Formula; System; Method; Remark; Binding energy (positive if bound) relative to a free Cl atom (Fermi level at the VBM of amorphous InGaZnO4) [eV]; Binding energy (positive if bound) relative to a free Cl atom (Fermi level at mid-gap of amorphous InGaZnO4) [eV]; Binding energy (positive if bound) relative to a free Cl atom (Fermi level at the CBM of amorphous InGaZnO4) [eV]
O vacancy with added Cl near the amorphous SiO2/amorphous InGaZnO4 interface; 1.6 Å from interface 1 on the amorphous SiO2 side; HISS; "one site in one model; includes a wider rearrangement of the stack; not checked against measurements"; 0.43; 2.21; 3.98